Calculations on ScAgCuIn (F-43m) with r²SCAN+rVV10 yield a formation energy of -0.33 eV atom⁻¹. Calculations on cubic Mg6PbO8 (Fm-3m, No. 225) with DFT-PBEsol yield a formation energy of -2.29 eV atom⁻¹.